First-principles data

Within r2SCAN, RbLaRu4As4 (space group P4/mmm, #123) is found to have a G of 36 GPa and a modulus of elasticity in tension of 92 GPa. Within RPBE, the (103) surface of CeCo2P2 (space group I4/mmm) is found to have a RPBE ΔE_ads(*H) of 0.13 eV, a RPBE ΔE_ads(*N) of -0.45 eV and a DFT-RPBE ΔΔE_ads(H − N) of 0.58 eV. Within HSEsol, Rb4HfO2(O2)2 (space group P21212) is found to have a calculated bandgap of 4.50 eV. Within HSE06, 15R-SiC (space group R3m) is found to have a calculated E_g (direct) of 4.60 eV. Experiment gives SiC (3C, F-43m) a smallest direct gap of 6.0 eV (298 K).